MACE-MPA-0 (machine-learned potential) gives Pb2SSe in Pmn21 a wavenumber of the lowest-lying optical phonon at the Brillouin zone centre (negative if imaginary) of 24.97 1/cm.
HSE12s gives the (100) facet of ZrNbN in P4/nmm, tetragonal (9.9 Å film) a workfunction of 3.1 eV.